DFT results

[N12] BaPdInGa (space group R3m): formation energy = -0.47 eV/atom
[MACE-MPA-0 (machine-learned potential)] monoclinic Cd₂Si₂P₃Bi (space group #5): formation energy = -0.04 eV/atom
[DFT (PBEsol)] Ca2BiI (space group R-3m): formation energy = -1.24 eV/atom
[GAM] ScHfN2 (space group P4/mmm): formation energy = -1.21 eV/atom
[MS2] tetragonal VYSe₄ (space group #141) (remark: doubtful: it includes the strain energy of another functional's geometry): formation energy = -1.03 eV/atom
[r2SCAN+D3(BJ)] LuScCu2O4 (space group P-3m1): formation energy = -2.57 eV/atom
[MACE-MPA-0 (machine-learned potential)] tetragonal SnCd₃Se₄ (space group #121): formation energy = -0.50 eV/atom
[DFT (LDA)] SnPbGeSi (space group I212121) (remark: doubtful: it includes the strain energy of another functional's geometry): formation energy = 0.19 eV/atom
[MS-B86bl] YTiNbIr2 (space group I-4m2): formation energy = -0.72 eV/atom
[AM05] tetragonal SnMnRb₂S₄ (space group #121) (remark: doubtful: it includes the strain energy of another functional's geometry): formation energy = -0.73 eV/atom
[rSCAN] trigonal SnAgKF₆ (space group #149) (remark: doubtful: it includes the strain energy of another functional's geometry): formation energy = -2.54 eV/atom
[PBEsol+D3] Ca2SiF8 (space group C2/m): formation energy = -3.75 eV/atom
[rev-vdW-DF2] trigonal GaTaTiC (space group #164) (remark: doubtful: it includes the strain energy of another functional's geometry): formation energy = -0.70 eV/atom
[hybrid DFT (HSE06)] YSc2In3Se6 (space group C2/m): formation energy = -1.39 eV/atom
[hybrid DFT (HSE06)] monoclinic ordered Rb₀.₅Cs₀.₅ISe₃ (space group #6) (remark: doubtful): formation energy = -0.44 eV/atom
[hybrid DFT (HSE06)] orthorhombic vanadium monophosphide (VP) (space group #63): formation energy = -0.75 eV/atom; vs measured: VP (P63/mmc): formation enthalpy -255.2 kJ/mol, or -1.322 eV/atom (298 K)